Computed values

| Formula | Space group | Case | Theory | Result | measured |
|---|---|---|---|---|---|
| ScZr3C4 | Pm-3m | (100) surface | r2SCAN | surface energy 1.7 J m-2 | - |
| TlPbHgIn5(OH)16F8 | P-1, #2 | - | HSE06+D3 | calculated Eg 2.7 eV | - |
| RhIrP | P4/nmm, #129 | (001) surface plane | RPBE | RPBE-calculated hydrogen adsorption energy ΔE_H* -0.47 eV; RPBE-calculated sulfur adsorption energy ΔE_S* -1.96 eV; difference in energy of adsorption (H minus S) at the GGA-RPBE level 1.49 eV | - |
| orthorhombic Y2W3O12 | Pbcn | - | r2SCAN | magnetization M 0.0 μ_B/atom | - |
| yttrium oxyorthogermanate | C2/c, #15 | (023) surface plane | r2SCAN | surface energy 1.2 J m-2 | - |
| PdCu2Be6 | R-3m | - | r2SCAN+rVV10 | ρ_calc 5.79 g cm⁻³; E_hull (compound itself excluded from the hull) 14 meV/atom; cohesive energy 4.24 eV per atom; density of states at the Fermi level 0.18 per eV per atom | - |
| La2InGe2 | P4/mbm, #127 | (211) surface plane | r2SCAN+rVV10 | surface energy 1.0 J m-2 | - |
| ZrAlSi | Cmcm, #63 | - | r2SCAN | V/N 18 Å3/atom | - |
| NiMo2O7 | P-3, #147 | - | r2SCAN+U+rVV10 | B0 67 GPa | - |
| ThCN | C2/m, #12 | (111) surface plane | r2SCAN | surface energy 0.9 J m-2 | - |
| ordered RhIn0.5Al0.5 | P4/mmm, #123 | (001) surface plane | r2SCAN | surface energy 1.6 J m-2 | - |
| OI-titanium dioxide | - | (211) surface plane | r2SCAN | surface energy 0.9 J m-2 | TiO2 (brookite, Pbca): mean surface energy = 1 J/m² (calorimetry) |